Simulation summary

* CsLiCdS₂ (P3m1, no. 156): PBEsol+D3(BJ) electron effective mass m* 0.21 m₀
* NbIr3 (Pm-3m), +3% uniaxial strain along [110]: PET-MAD-S 1.6 (machine-learned potential) (remark: without LO-TO splitting) highest phonon wavenumber at q = 0 (without LO–TO splitting) 171 cm⁻¹
* Y₂SiSe (P4/mmm, no. 123): LDA E_form -1.41 eV per atom
* Y₂PtP (Amm2, no. 38): vdW-DF2 theoretical band-gap energy 0.00 eV
* GaBiS2 (P2/c): PET-OMat-S (machine-learned potential) average volume per atom 23.3 A^3/atom
* monoclinic AlNbO₄: HSE06 theoretical band-gap energy 5.12 eV
* LaAu₂ZnGe (I4̄m2, no. 119): r2SCAN average DOS within approximately ±0.2 eV of the Fermi level 0.399 states/eV per atom, Drude plasma energy ħω_p averaged over directions 4.725 eV, Drude plasma frequency for light polarized in the basal plane 5.131 eV, Drude plasma energy ħω_p along the c axis 3.786 eV, mean ρ_0 × λ over crystal directions 15.41 10⁻¹⁶ Ω m², (ρλ)_ab 12.96 10⁻¹⁶ Ω m²
* CsPbBr3 (I4/mcm), -0.8% biaxial strain in the (110) plane: LDA strain energy per atom 0.847 meV per atom, mean biaxial stress (tension positive) -0.463 GPa